Computed values

[r2SCAN on r2SCAN+rVV10 geometries] hydroxylated α-cristobalite SiO₂(101) (single silanols, 4.9 OH/nm²), surface O atom (bonded to H and Si, and to Al of the adsorbate; donating an H bond to O; 0.1 Å below the adsorbate-free surface's top heavy atom) beside the adsorbed product of the step O-H* + AlMe2Cl → O-AlMeCl* + CH4, adsorption density 0.61 nm⁻² (remark: the product may have lower forms): Bader effective charge of oxygen in the ground state = -1.53 e, atoms-in-molecules (AIM) charge on O with the core vacancy present and its charge counted = -0.93 e
[r2SCAN on r2SCAN+rVV10 geometries] a-Al₂O₃ functionalized with OH at 7.2 groups/nm², surface O atom (bonded to 2 Al; accepting an H bond from N; 2.4 Å below the adsorbate-free surface's top heavy atom) beside reacted W(NtBu)2(NMe2)2 (turned into C12H31N4W (with H from the slab, on O)), adsorption density 0.45 nm⁻² (remark: one small patch, and a learned potential made the glass; the surface is metastable, as it has a lower form; other products may be lower): Bader effective charge of oxygen in the ground state = -1.62 e, atoms-in-molecules (AIM) charge on O with the core vacancy present and its charge counted = -0.92 e
[DFT (r2SCAN)] monoclinic HfO₂ (P2₁/c), Al dopant on a Hf site paired with interstitial H, charge state 0: Bader charge on a single O atom at 1.3 Å from the defect centre = -1.40 e, Bader charge on a single O atom at 1.6 Å from the defect centre = -1.40 e, mean Bader charge on 2 O atoms at 2.3 Å from the defect centre = -1.40 e, Bader charge on a single O atom at 2.7 Å from the defect centre = -1.44 e, Bader charge on a single O atom at 2.8 Å from the defect centre = -1.30 e, Bader charge on a single O atom at 2.9 Å from the defect centre = -1.43 e
[DFT (r2SCAN)] InGaZnO4 (P2/m), Mg on Zn's site next to W on In's site, Ga and Zn ordered in rows, charge +3, on the In site with 6 O at 2.15 to 2.21 Å, atom: O with 1 W at 1.88 Å, 1 Mg at 2.09 Å and 1 In at 2.32 Å, 1.9 Å from the defect: ground-state partial charge on oxygen from Bader analysis = -1.22 e, O Bader charge variation ΔQ with respect to the perfect lattice = 0.06 e